First-principles data

At the ωB97X-D3(BJ) level, gaseous CdO⁺ (doublet, cation of: cadmium monoxide) shows a r(Cd-O) of 1.987 angstrom.